According to r2SCAN+rVV10, NaSbSe2 in C2/c has a me* (4° from [100]) of 0.17 m_0, an electron effective mass along [010] of 0.20 m_0 and an electron effective mass me* at 4° from the (001) normal of 4.4 m_0.
According to DFT-r2SCAN, V2PdBaO8 in P-3 has a me* in the ab plane of 5.9 m_0 and an effective electron mass in the c direction of 34 m_0.
At the r2SCAN+rVV10 level, C6H6Li2O6 in C2/m shows an electron effective mass along [010] of 2.8 m_0, an electron eff. mass (13° off the (100) normal) of 4.8 m_0 and a conduction-band effective mass at 13° from the c axis of 11 m_0.
At the r2SCAN+rVV10 level, C7H12N4O3S in P21 shows a conduction-band effective mass along a of 0.96 m_0 and an electron effective mass along [010] of 2.3 m_0.
According to r2SCAN+rVV10, C12H12Br3N2Sb in P-1 has an electron effective mass me* at 10° to [110] of 1.2 m_0, an electron effective mass me* at 14° to [1−10] of 2.4 m_0 and an electron effective mass me* at 15° from the (001) normal of 8.4 m_0.
At the r2SCAN+rVV10 level, OsTl2Br2Cl4 in C2/m shows an electron effective mass me* at 9° from the (001) normal of 2.8 m_0, an electron effective mass along [010] of 5.0 m_0 and a me* (9° from [100]) of 9.2 m_0.
At the DFT-r2SCAN level, KTbP2O7·2H2O in P21/c shows an electron effective mass me* at 3° from the (001) normal of 0.55 m_0, a me* (3° from [100]) of 0.56 m_0 and an electron effective mass along [010] of 0.57 m_0.
According to DFT-r2SCAN, PuCe2Sr3N6 in C2/m has a me* (6° from [100]) of 6.6 m_0, an electron effective mass me* at 6° from the (001) normal of 9.8 m_0 and an electron effective mass along [010] of 10 m_0.